Calculated properties

In3GaAs3Sb [Amm2] (on the lattice of In3GaP3Sb) was studied in HSE06, where its calculated smallest valence-to-conduction band gap at the same k-point equals 0.769 eV, its isotropic shear modulus μ (Hill approximation) equals 30.96 GPa, its Hill-averaged Young's modulus equals 82.30 GPa, its Poisson's ratio (Voigt–Reuss–Hill average) equals 0.329, its polycrystalline longitudinal sound velocity equals 4.509 km s⁻¹ and its transverse acoustic velocity vT in polycrystalline form equals 2.276 km s⁻¹.
Y2NbVO8 [I-4m2] (+0.5% biaxial strain in the (110) plane) was studied in PBEsol, where its calculated smallest valence-to-conduction band gap at the same k-point equals 3.321 eV.
Within PBEsol, rhombohedral intermetallic Co2NiAl2 [R3m] is found to have a calculated band gap of 0.00 eV.
HgGaBr4 [P-1] was studied in rev-vdW-DF2, where its cell volume per atom equals 31.2 A^3/atom.